[r2SCAN+D3(BJ)] trigonal Zr3SSe5 (P3m1, no. 156), at 4 GPa: average volume per atom = 22.9 Å^3/atom
[PBEsol] hexagonal Zr6NiGa2 (P-62m, no. 189): density of states within about 0.4 eV of the Fermi energy = 1.061 states/eV per atom, max. Γ phonon freq. (computed cell) = 221.1 cm^-1
[PBE0-1/3+SOC] triclinic Cu3AgGe2S4Te2 (P1, no. 1): energy relative to the composition-weighted average of Ag2GeS2Te and Cu2GeS2Te in their Imm2 forms = 4.353 meV/atom
[HSE06] rhombohedral CsNdO2 (R-3m, no. 166), at 2 GPa: net spin moment = 0.75 μ_B/atom
[PET-OMAD-S (machine-learned potential)] Hg3PbSe4 (P-43m): bulk elastic modulus = 45 GPa
[LDA] ZnGeN2 (P63/mmc): minimum optical phonon frequency ω_min at the Γ point (imaginary modes negative) = -51.08 cm^-1
[r2SCAN] tetragonal La2YAlN (P4/mmm, no. 123): calculated band gap Eg = 0.00 eV
[PET-MAD-S 1.6 (machine-learned potential)] monoclinic K2CN2 (C2/m, no. 12): enthalpy of formation = -0.64 eV/atom
[BEEF-vdW] Zr2MoPd (P4/mmm): minimum optical phonon frequency ω_min at the Γ point (imaginary modes negative) = 98.20 cm^-1
[HSE06] orthorhombic Zr2NiSi2 (Immm, no. 71): minimum optical phonon frequency ω_min at the Γ point (imaginary modes negative) = 147.4 cm^-1
[LDA] monoclinic Y3LuB4 (Cm, no. 8), +1.6% biaxial (001) strain at constant perpendicular cell length: calculated band gap Eg = 0.00 eV
[PBEsol] orthorhombic NbPt2 (Immm, no. 71), +3% [100]/[001] shear strain: minimum optical phonon frequency ω_min at the Γ point (imaginary modes negative) = 106.6 cm^-1
[PBEsol+U] 2H-ZnSe: static k value = 9.8; vs experiment: ZnSe (F-43m): static permittivity 9.2 (300 K)
[PBEsol] hexagonal MgZn6In (P-6m2, no. 187): density of states within about 0.2 eV of the Fermi energy = 0.333 states/eV per atom
[r2SCAN] monoclinic FrRbSe3S (Cm, no. 8) (remark: doubtful: it relaxed to a cell whose proportions differ from the given one's by over 8%): enthalpy of formation = -0.70 eV/atom
[r2SCAN+SOC] orthorhombic TaPt5 (Cmmm, no. 65), at 8 GPa: average volume per atom = 15.1 Å^3/atom
[PBEsol on HSE06 bands with spin–orbit coupling] trigonal NaGaAsH (P3m1, no. 156): direction-averaged μe at room temperature = 164.7 cm² V⁻¹ s⁻¹, μe,ab (300 K) = 198.1 cm² V⁻¹ s⁻¹, μe,∥c (300 K) = 97.73 cm² V⁻¹ s⁻¹, hole mobility μh at room temperature (averaged over directions) = 94.01 cm² V⁻¹ s⁻¹, hole mobility in the ab plane at room temperature = 139.6 cm² V⁻¹ s⁻¹, hole drift mobility μp (∥ c, T = 300 K) = 2.763 cm² V⁻¹ s⁻¹
[PBEsol] monoclinic Ga2Si (C2/m, no. 12) (remark: doubtful): average vF = 12.41 10⁵ m/s
[PET-OMAD-S (machine-learned potential)] orthorhombic Ga4N2AsSb (Pmm2, no. 25): enthalpy of formation = -0.05 eV/atom
[HSE06] ZrPd3 (Pm-3m) (remark: without LO-TO splitting): highest phonon wavenumber at q = 0 (without LO–TO splitting) = 198 cm^-1
[HSE06] MgCdSi2P4 (I-4), +2.4% biaxial strain in the (001) plane: minimum optical phonon frequency ω_min at the Γ point (imaginary modes negative) = 93.59 cm^-1
[LDA] Zr3TiO (Pm-3m): density of states within about 0.2 eV of the Fermi energy = 0.811 states/eV per atom
[MACE-MPA-0 (machine-learned potential)] rhombohedral Ga3AlN3P (R3m, no. 160), ε_biax = -1% in the (0001) plane: average volume per atom = 13.3 Å^3/atom
[HSE06] rhombohedral Al3B2P3Sb2 (R3m, no. 160) (remark: doubtful: it includes the strain energy of another functional's geometry): enthalpy of formation = -0.11 eV/atom
[r2SCAN] tetragonal PoGa2Te4 (I4/m, no. 87): enthalpy of formation = -0.33 eV/atom
[PBEsol] Cr2InB (P63/mmc), on the lattice of Cr2AlB: net spin moment = 0.05 μ_B/atom
[DD-RSH-CAM] rhombohedral ordered AlP0.75As0.25 (R3m, no. 160), at 6 GPa: calculated minimum vertical band gap = 3.076 eV
[PBEsol] trigonal PbSn2Te3 (P-3m1, no. 164): elastic modulus C44 = 49.36 GPa, Poisson's ratio (Voigt–Reuss–Hill average) = 0.233, longitudinal acoustic velocity (polycrystalline average) = 3.472 km/s, transverse sound velocity vt of the polycrystalline aggregate = 2.048 km/s, Debye temperature derived from elastic moduli = 213.1 K
[r2SCAN] monoclinic Fe3Ni2 (C2/m, no. 12): bulk elastic modulus = 188 GPa; vs experiment: Fe0.60Ni0.40 (alloy, Fm-3m): bulk modulus 129 GPa (paramagnetic-state modulus)
[HSE06] trigonal Sr3As2 (P-3m1, no. 164): calculated band gap Eg = 1.12 eV
[PET-OMAD-S (machine-learned potential)] tetragonal WNbSi2 (P4mm, no. 99) (remark: without LO-TO splitting): highest phonon wavenumber at q = 0 (without LO–TO splitting) = 352 cm^-1
[r2SCAN] In5Al2As5Sb2 (R3m): lattice constant a = 4.329 Å, lattice constant c = 74.25 Å, density = 5.152 g cm⁻³, average nearest-neighbor distance = 2.593 Å